Calculated properties

HSE06 predicts that PuLuO<sub>4</sub> (No. 141) has a calculated direct gap E<sub>g</sub>^dir of 1.66 eV.

r²SCAN predicts that Sn<sub>3</sub>O<sub>4</sub> (No. 135) has a donor level depth E<sub>C</sub> − E<sub>D</sub> (hydrogenic model) of 33.1 meV, an effective Bohr radius of a hydrogenic donor of 16.8 angstrom and a total (electronic + ionic) dielectric constant ε<sub>0</sub> for screening of a point charge of 12.9.

r²SCAN predicts that the AlRuLu<sub>2</sub>(110) surface (No. 225) has a surface energy per unit area of 1.4 J m-2.

r²SCANh predicts that TaLu<sub>3</sub>O<sub>7</sub> (No. 20) has a ΔE<sub>f</sub> of -3.7 eV atom⁻¹.

HSE06 gives EuTiO3 (I4/mcm) a calculated direct gap E<sub>g</sub>^dir of 0.52 eV.

r²SCAN+rVV10 predicts that Th<sub>6</sub>GdPb<sub>4</sub>LiCl<sub>36</sub> (No. 1) has an atomic volume of 30 Å^3/atom.

r²SCAN predicts that NaLaSiO4 (P21/c) (no spin) has a density of 4.59 g cm⁻³ and a cohesive energy per atom of 6.16 eV atom⁻¹.

r²SCAN+U predicts that Mo<sub>4</sub>Tl<sub>3</sub>O<sub>12</sub> (No. 148) has an atomic volume of 18 Å^3/atom.

r²SCAN gives the OsRe<sub>3</sub>ZrY(11-20) surface (No. 187) an electron work function of 4.0 eV.

HSE06 with spin-orbit coupling gives PdSiS (Pca21) a difference between the direct and fundamental band gaps (HSE06+SOC) of 0.42 eV and a HSE06 energy gap without minus with spin-orbit interaction of 0.02 eV.

r²SCAN gives the Sc<sub>2</sub>GdRb<sub>3</sub>O<sub>6</sub>(131) surface (No. 12) a surface energy per unit area of 0.5 J m-2.

r²SCAN gives the (110) surface of Pd6PtAu2Hg9 (Cmmm) a surface energy per unit area of 0.8 J m-2.

PBEsol predicts that YBaS<sub>2</sub> (No. 166) has a net magnetization of 0.0 μ_B/atom.

the study of adsorption in HSE06+D4 (starting from r²SCAN's structures) gives a SrCdHf2O6(0001) slab (R-3, no. 148) (slab: large) a ΔE<sub>ads</sub> of F (HSE06-D4) of 2.26 eV.

r²SCAN gives AlMn (No. 62) (spin polarization neglected) a ΔE<sub>f</sub> of 0.1 eV atom⁻¹. Experiment gives AlMn (phase not stated) a formation enthalpy of -43.4 kJ/mol, or -0.225 eV/atom.

HSE06 gives SrSiO<sub>4</sub>H<sub>2</sub> (No. 43) a calculated direct gap E<sub>g</sub>^dir of 6.91 eV.

r²SCAN gives MgZn2N2 (P-3m1) a bulk elastic modulus of 144 GPa.

r²SCAN gives the Be<sub>2</sub>OS(103) surface (No. 122) a surface energy per unit area of 0.7 J m-2.

r²SCAN+D4 gives the (001) surface of Nb4S (P4/nmm) an electron work function of 4.2 eV.

r²SCAN gives the Pd<sub>5</sub>Fe(001) surface (No. 65) a surface energy per unit area of 1.8 J m-2.

r²SCAN+rVV10 gives ThSb (No. 225) a density of 9.18 g cm⁻³, a cohesive energy per atom of 5.66 eV atom⁻¹ and a total DOS at the Fermi energy of 0.73 per eV per atom.

LAK predicts that Al<sub>3</sub>Zn<sub>34</sub>Sr<sub>18</sub>P<sub>35</sub> (No. 156) has a net magnetization of 0.0 μ_B/atom.

the study of a defect (r²SCAN, against HSE06's band edges) predicts that Cu in an interstitial position in TiAlYCaO<sub>6</sub> (No. 7) has a defect formation energy (DFE) with E<sub>F</sub> at the center of the band gap, under defect-favoring growth conditions of 4.02 eV and a Cu_i formation energy (E<sub>F</sub> at midgap, elemental Cu reference) of 4.02 eV.

r²SCAN predicts that TmCu4Cd (F-43m) has an area fraction of {100} facets in the Wulff shape of 4 %.